Computed values

monoclinic HfO2, substitutional P impurity at the O site (P_O), charge +2, spin 1/2, on the O site with 3 Hf at a mean 2.08 Å, about C1 symmetry, nucleus: O with 3 Hf at 2.07 to 2.17 Å and 1 P at 2.36 Å, 2.36 Å from the atom with the most spin; PBEsol on HSE06 geometries (remark: this charge is never the stable one); ¹⁷O A_iso: -16.6 MHz; anisotropic ¹⁷O hyperfine coupling constant b (A∥ = a + 2b): -8.69 MHz; ¹⁷O C_Q: 1.54 MHz; Voronoi spin population of the atom: 0.058 electrons
the gas-phase dissociative ionization e⁻ + SbH2(SiMe3) → SbH2⁺ + SiMe3 + 2 e⁻; PBE0-D3(BJ)//ωB97X-D3(BJ) (remark: not checked against measurements); thermodynamic energy threshold E_thr at 0 K: 11.32 eV
gaseous NiHI, name: hydridoiodonickel; CCSD(T)//ωB97X-D3(BJ) (remark: not checked against measurements; probably a little low, as the bonds to iodine come out too short); EA_v: 2.56 eV; vertical photodetachment energy of the anion: 2.86 eV
amorphous oxide of In and Zn in the atomic ratio 2:1, O atom (bonded to 4 In; 3.46 Å from the defect) at an O vacancy holding one H (charge +1; as H on metal; the missing O was bonded to 3 In; nearest metals In at 2.0 Å, In at 2.1 Å, In at 2.8 Å, In at 3.3 Å and In at 3.7 Å); HSE06 on r²SCAN geometries (remark: such values missed their lab check; a learned potential made the glass); electric quadrupole coupling constant C_Q of the O-17 nucleus: -2.28 MHz
ThCr2Si2-type BaRu2As2, r2SCAN structure; HSE06 + Boltzmann transport with a constant mean free path (remark: the same calculation in r2SCAN missed its lab check); ordinary R_H (B ∥ a, B → 0, 295 K): 8.13 ×10⁻¹⁰ m³/C; low-field ordinary Hall coefficient R_H at 295 K for B ∥ c: -10.1 ×10⁻¹⁰ m³/C; ordinary Hall coefficient R_0 in the weak-field limit at 295 K, averaged over directions (negative for electron-like carriers): 2.06 ×10⁻¹⁰ m³/C
aqueous half-reaction [RuO2(H2O)4]²⁺ + 2 e⁻ ⇌ [Ru(OH)4(H2O)2]; PBE0-D3(BJ)/SMD//B3LYP-D4 with no outer waters and a literature proton hydration energy (remark: the same calculation in ωB97M-V/SMD missed its lab check; the method's mean absolute error on like measurements is 0.38 V); standard potential E° vs. SHE: 1.51 V
gas-phase reaction AlH(NMe2)2 → AlH(NMe2) + NMe2; a collision-limit estimate on ωB97M(2)//PBE0-D3(BJ) (remark: not checked against measurements); upper-limit estimate of log10(k_∞ / s⁻¹) at T = 200 °C: -22.9; upper-limit estimate of log10(k_∞ / s⁻¹) at T = 300 °C: -15.5; upper-limit estimate of log10(k_∞ / s⁻¹) at T = 400 °C: -10.3
gaseous W(CO)2(NH3)⁺, cation of: amminedicarbonyltungsten; ωB97M-V//ωB97X-D3(BJ); ground state multiplicity M: 4
polar Pca2₁ Hf0.5Zr0.5O2 containing Fe on 6.25% of cation sites together with compensating O-site vacancies on 1.56% of O sites, stress-free, one quasi-random Hf15Zr15Fe2O63 cell, lowest unconstrained path found for polarization reversal in 32 formula units; r2SCAN (remark: not checked against measurements); energy barrier for polarization reversal: 38.4 meV per formula unit
α-cristobalite SiO2(101) slab bearing 4.9 NH2 groups per square nanometer of surface, reaction N-H* + AlMe2(OiPr) → N-AlMe(OiPr)* + CH4 (first ligand exchange), 1.63 nm² cell; ωB97M-V//r²SCAN+rVV10 (remark: not checked against measurements; the surface is metastable, as it has a lower form); pre-reaction adsorption energy, negative when bound: -1.62 eV; reaction energy ΔE, separated reactants → separated products: -2.23 eV; ΔE_rxn from the separated reactants to the separated products, at the most favourable site found: -2.33 eV; energy change from separated reactants to products still adsorbed on the surface: -2.38 eV; product desorption energy: 0.15 eV
gas-phase reaction PdBr2 → PdBr + Br; ωB97M-V//PBE0-D3(BJ) (remark: not checked against measurements; unsure, as CCSD(T) disagrees; a ground state's spin is unsure); bond dissociation enthalpy at 298 K: 155.0 kJ mol⁻¹; Gibbs free energy of reaction at 298 K and 1 bar: 120 kJ mol⁻¹; Gibbs free energy of reaction at 500 K and 1 bar: 96 kJ mol⁻¹; Gibbs free energy of reaction at 700 K and 1 bar: 72 kJ mol⁻¹
H_i defect in amorphous In-Ga-Zn oxide, cation ratio In:Ga:Zn = 2:1:1, mean over sites; HSE06 (remark: a learned potential made the glass; not checked against measurements; some of its traps are shallow in r2SCAN, and may ionise in a larger cell); E(OH beside 2 trapped e⁻) − E(hydride) at charge -1: -0.49 eV
F on O's site in amorphous InGaZnO4 (cooled at 270 K/ps), at an O site originally bonded to Ga at 1.90 Å, Zn at 1.98 Å, Zn at 2.05 Å, In at 2.19 Å, Fermi level at the conduction band minimum, against ½F2 and ½O2; HSE06 (remark: a learned potential made the glass; not checked against measurements; one site in one model; includes a lasting rearrangement of the glass); charged-state formation energy (q = -1): 0.64 eV
bare Cu(111) versus amorphous HfO2 with 6.7 OH per nm², initial uptake of (cyclopentadienyl)tris(dimethylamido)hafnium after the inhibitor 3-hexyne (100 Pa; a layer with a one-molecule gap in each cell wherever it stays), precursor at 10 Pa; transition-state theory on optB88-vdW//r²SCAN+rVV10 (no better than guessing on published processes) (remark: r2SCAN+rVV10 missed its lab check on sticking probabilities; first steps on ideal surfaces, not a film's selectivity; one patch of a glass that a learned potential made; this approach missed its lab check on selectivity; uptake on Cu(111) is rough); log10(R_Cu(111)/R_HfO2) for uptake at 150 °C: -0.1; log10(R_Cu(111)/R_HfO2) for uptake at 250 °C: -0.8; log10(R_Cu(111)/R_HfO2) for uptake at 350 °C: -1.6
coincidence interface of Al-terminated θ-CuAl2(001) with Ti(0001), matched at 3:15 surface cells, rotated by 15°, Ti strained by 0.1% and -3.6%; RPBE (remark: not checked against measurements; an idealized interface; the partner is strained, as a thick film wouldn't be; the partner has distorted; the interface was relaxed in a higher electronic state; its electronic or magnetic state is unsure); work of separation on the CuAl2 side of the interface, with the CuAl2 interfacial layer left behind: 1.75 J/m^2
gaseous WCl2Br, name: bromodichlorotungsten; B2GP-PLYP-D3(BJ)//ωB97X-D3(BJ) (remark: the doublet is spin-contaminated, so the true gap may differ much); doublet-state electronic energy with respect to the quartet state: 0.52 eV